Computed values

AlIn5P5Sb (space group P3m1) | DFT-HSE06 (remark: doubtful: it includes the strain energy of another functional's geometry) | formation energy from the elements: -0.31 eV atom⁻¹
N2RbV (space group Fd-3m) | SCAN+rVV10 | volume: 17.4 Å3/atom
half-Heusler HfIrSb (space group F-43m) | DFT-PBEsol | computed band gap: 1.02 eV
BGaN2 (space group P3m1) | DFT (LDA) | formation energy from the elements: -0.99 eV atom⁻¹
LaMg2NbO6 (space group C2/m) | MACE-MPA-0 (machine-learned potential) | arithmetic mean of the Voigt and Reuss shear moduli: 41.35 GPa | Young's modulus (Voigt–Reuss–Hill average): 111.2 GPa | polycrystalline Poisson's ratio ν (Hill average): 0.344 | longitudinal wave velocity of the polycrystalline aggregate: 6.222 km s⁻¹ | isotropic aggregate V_S: 3.032 km s⁻¹ | Debye temperature from elastic constants: 421.8 K
BGa3P4 (space group I-42m), pressurized to 3 GPa | DFT-HSE06 | computed E_g^dir: 1.894 eV
wurtzite ZnS (space group P63mc) | DFT-PBEsol | lattice parameter a: 3.783 Å | lattice parameter c: 6.209 Å | density ρ: 4.206 g/cc | ⟨d_NN⟩: 2.320 Å; vs lab value: a = 3.82, c = 6.26 Å (wurtzite 2H, synthetic), density = 4.09 g/cm³ (wurtzite 2H, X-ray density)
chalcopyrite As2MgSi, under biaxial strain of -3% in the (100) plane | DFT-PBEsol | lowest photon energy hν with α ≥ 10 μm⁻¹: 2.145 eV | optical reflectivity at a wavelength of 589 nm: 39.65 % | optical constant n at 589 nm: 4.367 | Im(ñ) at 589 nm: 0.373 | optical constant n at 193 nm: 1.330 | Im(ñ) at 193 nm: 2.519
MgTe (space group P42/mnm) | r2SCAN+SOC | computed band gap: 2.89 eV; vs lab value: MgTe (zincblende, F-43m): band gap = 3.4 eV (direct, low temperature)
La2YScGa4 (space group P4/mmm) | DFT-PBEsol | near-Fermi-level density of states (DOS, window half-width ≈ 0.2 eV): 0.563 states/eV per atom
NiRhSi2Sr2 (space group P-4m2) | vdW-DF3-opt2 | near-Fermi-level density of states (DOS, window half-width ≈ 0.2 eV): 0.639 states/eV per atom
Sn5C4O (space group Immm), -1.5% biaxial strain in the (001) plane | DFT-HSE06 | volume: 13.4 Å3/atom
HgPbSe2 (space group P-3m1) | DFT-HSE06 (remark: doubtful: it includes the strain energy of another functional's geometry) | relative energy E_rel (reference: P3m1 structure): 108.0 meV atom⁻¹
CaMg4Sr5 (space group P4/mmm) | vdW-DF-cx | near-Fermi-level density of states (DOS, window half-width ≈ 0.2 eV): 0.946 states/eV per atom
Cl6InY (space group C2/c) | MACE-MPA-0+D3(BJ) (machine-learned potential) | formation energy from the elements: -1.92 eV atom⁻¹
As2NbSn2Ti (space group P4mm) | PET-OMAD-S (machine-learned potential) | c11: 145.4 GPa | c12: 146.8 GPa | c13: 59.55 GPa | c33: 207.3 GPa | c44: 34.64 GPa
Co3Cu5Pt4 (space group P3m1) | DFT-r2SCAN | computed band gap: 0.00 eV
HfZr2TiO8 (space group C222), -1.5% biaxial strain in the (010) plane | GW (G0W0@r2SCAN) | computed E_g^dir: 5.184 eV
3R-MoSe2 (space group R3m), +1% uniaxial strain along [0001] | HSE06+D3 | electron effective mass m*: 0.54 m₀; vs lab value: MoSe2 (P63/mmc): electron mass = 0.8 m_e (monolayer)
O2PrRb (space group R-3m) | DFT-PBEsol | net magnetic moment μ: 0.50 μB per atom
Ge13SiSn2 (space group P3m1) | DFT-HSE06 (remark: doubtful: it includes the strain energy of another functional's geometry) | formation energy from the elements: 0.05 eV atom⁻¹
Mg3Pd12W (space group P4/mmm) | vdW-DF3-opt1 | near-Fermi-level density of states (DOS, window half-width ≈ 0.4 eV): 0.731 states/eV per atom
ZrRuSi (space group P-62m), +3% uniaxial strain along [11-20] | DFT-PBEsol | near-Fermi-level density of states (DOS, window half-width ≈ 0.2 eV): 0.494 states/eV per atom | E_strain: 11.06 meV atom⁻¹ | σ (uniaxial, tension positive): 7.520 GPa
Ag3Bi2Cu3Sn2 (space group Pm) | DFT-r2SCAN | density ρ: 9.630 g/cc | ⟨d_NN⟩: 2.722 Å | lattice parameter a: 5.462 Å | b-axis length: 4.324 Å | lattice parameter c: 8.651 Å | β angle of the conventional unit cell: 99.22 degrees